Computed values

r2SCAN on r2SCAN+rVV10 geometries gives a surface Si atom (bonded to 4 O, and to N of the adsorbate; 1.5 Å below the adsorbate-free surface's top heavy atom) beside intact adsorbed 1,2,4-triazole on dehydrated a-SiO₂ (strained, exposed Si sites, 1.4 free OH nm⁻²) (adsorption density 0.69 nm⁻²) (remark: one small patch, and a learned potential made the glass; the surface is metastable, as it has a lower form) a Bader charge of Si (ground state) of 3.21 e and a Bader charge of Si (with the core hole, counting its charge) of 3.32 e. ωB97X-D3(BJ) predicts that gaseous LuCl2 (name: lutetium dichloride) has a Lu-Cl distance (center to ligand) of 2.384 Å and a Cl-Lu-Cl angle of 130 degrees. HSE06 on r2SCAN geometries predicts that an O atom (bonded to 1 Ga and 3 Zn; 3.99 Å from the defect) at an O vacancy holding one H (charge -1; as H on metal; the missing O was bonded to 1 In, 1 Ga and 2 Zn; nearest metals Ga at 1.9 Å, Zn at 2.1 Å, In at 2.3 Å, Ga at 2.4 Å and Zn at 2.5 Å) in amorphous InGaZnO₄ quenched at 270 K/ps (remark: such values missed their lab check; a learned potential made the glass; metals trap two of the electrons, and in HSE06 such forms are almost never as stable as charge +1) has a quadrupole coupling C_Q of ¹⁷O of 3.09 MHz. HSE06 on r2SCAN geometries predicts that a Zn atom (bonded to 3 O and 1 H; to 4 O without the defect; 1.69 Å from the defect) at an O vacancy holding two H (charge 0; as two H on metals; the missing O was bonded to 1 Ga and 3 Zn; nearest metals Zn at 1.7 Å, Zn at 1.9 Å, Zn at 1.9 Å, Ga at 2.4 Å and In at 3.5 Å) in non-crystalline In–Ga–Zn oxide with [In]:[Ga]:[Zn] = 1:2:1 (remark: such values missed their lab check; a learned potential made the glass; includes a lasting rearrangement of the glass) has a quadrupole coupling C_Q of ⁶⁷Zn of 24.6 MHz. r2SCAN+rVV10 on rescaled r2SCAN geometries predicts that hydrogen trapped by the rhodium vacancy in orthorhombic rhodium silicide (Pnma) (H coordinated by 1 Rh and 1 Si, vacancy formation energy included, H referenced to H₂ gas and removed Rh to elemental Rh) (remark: not checked against measurements) has a solution energy (without zero-point energy) of 3.14 eV and a solution energy (with zero-point energy from r2SCAN) of 3.20 eV. optB88-vdW//rev-vdW-DF2 predicts that the reaction SiClCH3* → SiCH3* + Cl* on Si-terminated NbSi2(10-12) (remark: not checked against measurements) has a reaction energy (each species adsorbed separately) of -0.76 eV. scalar-relativistic CCSD(T) predicts that an isolated pair of neutral Si and Ru atoms (lowest electronic state found, relative to the separate atoms) (remark: not checked against measurements) has an interaction energy (0.2 Å apart) of 11122.6 eV, an interaction energy (0.25 Å apart) of 6811.9 eV, an interaction energy (0.3 Å apart) of 4467.5 eV, an interaction energy (0.35 Å apart) of 3106.9 eV, an interaction energy (0.4 Å apart) of 2223.3 eV and an interaction energy (0.45 Å apart) of 1590.0 eV. rev-vdW-DF2//r2SCAN+rVV10 gives the etch step *AlF + *NH + HF(g) + HF(g) → *AlF-F + *NH-H + HF(g) (HF splitting its H-F bond over AlF and NH, with a second HF as the proton's relay) on AlN(10-10), with one F on each top Al and one H on each top N (0.93 nm² cell) (remark: not checked against measurements; a better way to the gas may need less) a desorption energy of the gaseous product of 0.56 eV. RPBE predicts that an ordered alloy formed by replacing 1 out of every 4 Ga atoms with Al in gallium arsenide (F4̄3m) (cell formula Ga₃AlAs₄, SG P4̄3m, charge 0, tensile axis [111], other σ_ij = 0) has a true tensile stress (at 1% tensile strain) of 1.13 GPa, a true tensile stress (at 2.5% tensile strain) of 2.74 GPa, a true tensile stress (at 5% tensile strain) of 5.19 GPa, a true tensile stress (at 7.5% tensile strain) of 7.26 GPa, a true tensile stress (at 10% tensile strain) of 8.84 GPa and a true tensile stress (at 12.5% tensile strain) of 9.80 GPa. r2SCAN+rVV10 predicts that (cyclopentadienyl)tris(dimethylamido)hafnium adsorbed on a full inhibitor layer of 3-hexyne (bound by hexyne + H* → C6H11*; 2.5 per nm²) on amorphous HfO₂ with 6.7 OH/nm² (simulation cell cross-section 1.19 nm²) (remark: one patch of a glass that a learned potential made) has a shortest distance from the molecule's H to an inhibitor's H of 2.24 Å, a height of the precursor's Hf above the undisturbed layer's top heavy atom of 2.1 Å and a net Bader charge of the adsorbed molecule of 0.02 e. RPBE on rescaled r2SCAN geometries gives a freestanding 1.85-nm-thick (010)-oriented thin film of orthorhombic titanium disilicide (Fddd) (a < b < c, 27 atomic layers thick, both surfaces Si-terminated, cut 0.72 Å above the next Ti plane) (remark: not checked against measurements) an excess energy over the bulk crystal (0 K) of 0.163 eV/atom and an excess energy per nominal surface area (0 K) of 1.69 J/m². B2GP-PLYP-D3(BJ)//ωB97X-D3(BJ) predicts that gaseous HfCp2 (name: bis(cyclopentadienyl)hafnium) (remark: not checked against measurements; more diffuse functions might bind the anion more) has an anion vertical detachment energy of 0.16 eV. LDA predicts that Al-substituted rutile TiO₂ (16-f.u. supercell, 2 Al_Ti, 1 oxygen vacancy) (lowest-energy config. found, (001) film, +2% biaxial strain, SG Cm, ideal rutile axes a ≤ b, single-domain, 0 K, const. strain) (remark: the same calculation in r2SCAN+rVV10 missed its lab check; the rutile cell can't hold a distortion that may lower it; a very soft mode makes the permittivity uncertain normal to the film; the cell is polar, so this may be a frozen ferroelectric's response; undoped rutile TiO2 comes out much too soft) has a lowest principal static permittivity of 77.4, a middle principal static permittivity of 317 and a highest principal static permittivity of 660. ωB97M-V without VV10//ωB97X-D3(BJ) gives gaseous P(SiH3) (name: (silyl)phosphorus) (remark: not checked against measurements) a mean static electronic polarizability of 8.56 Å³. rev-vdW-DF2 gives CH2C(CH)N adsorbed on Mo(111) a net Bader charge on the adsorbate of -1.89 e, a work function change on adsorption (one adsorbate per 1.2 nm²) of -0.24 eV and a highest harmonic wavenumber of the adsorbate of 3003 cm-1. r2SCAN with HSE06 band edges predicts that a Ru dopant on a Ga site in CuAu-I AlGaAs₂ (ordered phase of the alloy, optimal growth conditions for incorporation, chemical potentials of -0.6 eV (Ru) and -0.53 eV (Ga) relative to their elemental references) (remark: not checked against measurements) has a formation energy with Fermi level at valence band top (charge +1) of 1.73 eV, a formation energy with Fermi level at valence band top (charge 0) of 2.60 eV, a formation energy with Fermi level at valence band top (charge -1) of 3.92 eV, a formation energy with Fermi level at valence band top (charge -2) of 5.66 eV and a formation energy with Fermi level in mid gap of 2.60 eV.